DFT results

We ran r²SCAN+D4 on a neutral Sb vacancy (site 1 of 6) in InGa5Sb6 (P3m1) (36-atom cell, from the pure elements) (remark: doubtful) and found that its ΔEf is 3.16 eV.

When a neutral Ge vacancy in Mn3Ge (I4/mmm) (32-atom cell, Mn-rich) is calculated with DFT-r2SCAN, the ΔEf is 1.86 eV.

When a neutral Ge vacancy (6-fold site) in Ni6HfGe4 (P-6m2) (33-atom cell, from the pure elements) is calculated with PET-OMat-S (machine-learned potential), the ΔEf is 1.92 eV.

When the point defect Vac_Cs (q = 0) in Cs₂TeI₄ (I4/mmm) (28-atom supercell, elemental reference states) is calculated with PBEsol+D3(BJ) (remark: doubtful: it includes the strain energy of another functional's geometry), the ΔEf is 3.98 eV.

When a neutral Ge vacancy in GeSi7 (P-4m2) (64-atom cell, Ge-rich) is calculated with optB88-vdW (remark: doubtful: it includes the strain energy of another functional's geometry), the ΔEf is 3.02 eV.

We ran DFT-r2SCAN on the point defect Vac_Au (q = 0) in InAuCuBi (P3m1) (36-atom supercell, elemental reference states) and found that its ΔEf is 0.86 eV.

We ran r²SCAN+D3(BJ)+SOC on the point defect Nᵢ (q = 0) in SrMgAlSn₂ (I-4m2) (45-atom supercell, elemental reference states) (remark: doubtful: it includes the strain energy of another functional's geometry) and found that its ΔEf is -0.35 eV.

When the point defect Vac_Te (q = 0) in a sheet of ZrTeS₄ (36-atom supercell, elemental reference states) is calculated with DFT-r2SCAN, the ΔEf is 3.19 eV.

When the point defect Vac_Mg (q = 0) in MgPt₅Ag₂ (C2/m) (32-atom supercell, elemental reference states) is calculated with SevenNet-0 (machine-learned potential), the ΔEf is 3.33 eV.

We ran OFR2 on the point defect Rh_In (q = 0) (site 2 of 2) in RhPt₁₂In₃ (P4/mmm) (32-atom supercell, elemental reference states) (remark: doubtful: it includes the strain energy of another functional's geometry) and found that its ΔEf is 1.69 eV.

When the point defect Te_Pb (q = 0) (site 7 of 7) in Pb₇S₅SeTe (Imm2) (28-atom supercell, elemental reference states) is calculated with DFT-PBEsol, the ΔEf is 2.04 eV.

When the point defect Vac_N (q = 0) in Zr₃N (R-3c) (in the nitrogen-rich limit, using a cell of 32 atoms) is calculated with DFT-PBEsol, the ΔEf is 4.11 eV.

We ran DFT-HSE06 on the point defect Vac_Y (q = 0) in K₂YSbTe₄ (P2/m) (32-atom supercell, elemental reference states) (remark: doubtful: it includes the strain energy of another functional's geometry) and found that its ΔEf is 7.71 eV.

When the point defect Vac_Rh (q = 0) in Mg₆RhAg (I4/mmm) (72-atom supercell, elemental reference states) is calculated with DFT-PBEsol, the ΔEf is 1.31 eV.

We ran r²SCAN+SOC on a neutral Sn vacancy (site 2 of 2) in Pd9GaSn2 (I4mm) (24-atom cell, from the pure elements) (remark: doubtful: it includes the strain energy of another functional's geometry) and found that its ΔEf is 3.05 eV.

We ran PET-OMAD-S (machine-learned potential) on a neutral C interstitial in Cu6ZnAl (P-6m2) (24-atom cell, from the pure elements) and found that its ΔEf is 2.56 eV.

We ran DFT-HSE06 on a neutral P-on-As antisite (next to 2 Al and 2 In) in In5AlP4As2 (Pm) (24-atom cell, from the pure elements) (remark: doubtful: it includes the strain energy of another functional's geometry) and found that its ΔEf is 0.00 eV.

When the point defect Vac_B (q = 0) in Zr₄BN₃ (Pm-3m) (32-atom supercell, elemental reference states) is calculated with vdW-DF3-opt2 (remark: doubtful: it includes the strain energy of another functional's geometry), the ΔEf is 0.81 eV.

When a neutral N vacancy in Zr6CN2 (P-31m) (27-atom cell, from the pure elements) is calculated with DFT-HSE06 (remark: doubtful: it includes the strain energy of another functional's geometry), the ΔEf is 4.18 eV.

We ran DFT-HSE06 on a neutral Sc vacancy (site 2 of 5) in YSc5AlN7 (Cm) (28-atom cell, from the pure elements) (remark: doubtful: it includes the strain energy of another functional's geometry) and found that its ΔEf is 11.09 eV.

We ran vdW-DF3-opt1 on the point defect Vac_Sr (q = 0) (17-fold site) in Sr₃Mg₉Zn₂ (Immm) (42-atom supercell, elemental reference states) (remark: doubtful: it includes the strain energy of another functional's geometry) and found that its ΔEf is 1.58 eV.

We ran SevenNet-l3i5 (machine-learned potential) on the point defect Oᵢ (q = 0) in Na₂SO₃ (P-3) (36-atom supercell, elemental reference states) and found that its ΔEf is -2.51 eV.

When the point defect Zr_Hf (q = 0) in MgHfZr₆ (P4/mmm) (32-atom supercell, elemental reference states) is calculated with DFT-r2SCAN, the ΔEf is 0.02 eV.

We ran MACE-MPA-0 (machine-learned potential) on the point defect Cᵢ (q = 0) in ZrCo₃Si₂ (P6/mmm) (36-atom supercell, elemental reference states) and found that its ΔEf is 1.40 eV.

We ran PET-OMat-S (machine-learned potential) on the point defect S_Se (q = 0) (site 3 of 4) in Sn₂PtS₂Se₄ (P3m1) (63-atom supercell, elemental reference states) (remark: doubtful: it includes the strain energy of another functional's geometry) and found that its ΔEf is 0.01 eV.

When the point defect Te_W (q = 0) (site 2 of 2) in W₂CrSe₄Te₂ (P3m1) (36-atom supercell, elemental reference states) is calculated with mBEEF (remark: doubtful: it includes the strain energy of another functional's geometry), the ΔEf is 4.09 eV.

When the point defect Pd_Ge (q = 0) (next to 3 Nb and 6 Pd) in NbPdGe (P-62m) (27-atom supercell, elemental reference states) is calculated with DFT-r2SCAN, the ΔEf is 0.99 eV.

When the point defect Hg_Mg (q = 0) (site 2 of 2) in Mg₂Cd₃HgS₆ (Cm) (36-atom supercell, elemental reference states) is calculated with DFT (LDA) (remark: doubtful: it includes the strain energy of another functional's geometry), the ΔEf is 2.32 eV.

When a neutral Ga-on-Hf antisite in HfMn4Ga (F-43m) (24-atom cell, from the pure elements) is calculated with DFT-r2SCAN (remark: doubtful: the cell may not be fully relaxed), the ΔEf is 1.42 eV.

When the point defect As_Sb (q = 0) (site 2 of 5) in Ga₅Al₂As₂Sb₅ (P1) (28-atom supercell, elemental reference states) is calculated with SCAN (remark: doubtful: it includes the strain energy of another functional's geometry), the ΔEf is -0.39 eV.

We ran DFT-PBEsol on a neutral Si interstitial in Ca2Pd4Ge3Si (P-4m2) (30-atom cell, from the pure elements) (remark: doubtful) and found that its ΔEf is 1.50 eV.

When the point defect Nbᵢ (q = 0) in NbSeBr₃ (P2/c) (40-atom supercell, elemental reference states) is calculated with HSE06+D3(BJ) (remark: doubtful: it includes the strain energy of another functional's geometry), the ΔEf is 0.34 eV.